When AlGaHgTe3Se in P1 is calculated with DFT (PBEsol), the hole effective mass (harmonic mean over directions) is 0.235 m_0, the Voigt–Reuss–Hill shear modulus is 17.71 GPa, the aggregate Young's modulus Y (VRH) is 44.71 GPa, the highest Gamma-point phonon wavenumber of the calculated cell is 340.9 cm⁻¹, the mixing energy relative to HgGaAlTe4 and HgGaAlSe4 in the I-4 structure is 6.645 meV/atom and the VRH Poisson's ratio is 0.262.
When Al3Cu2Pt in Cmmm is calculated with MACE-MPA-0 (machine-learned potential), the bulk modulus is 145 GPa.
When ZnTa3B8 in P6/mmm (on the lattice of MgTa3B8) is calculated with r2SCAN meta-GGA, the DOS near EF (about ±0.4 eV) is 0.221 states/eV per atom.
When ZrGeTe in P4/nmm is calculated with DFT (PBEsol), the Voigt–Reuss–Hill shear modulus is 64.23 GPa, the aggregate Young's modulus Y (VRH) is 158.8 GPa, the elastic constant C11 is 166.6 GPa, the elastic constant C12 is 70.66 GPa, the elastic constant C13 is 72.77 GPa and the elastic constant C33 is 139.5 GPa.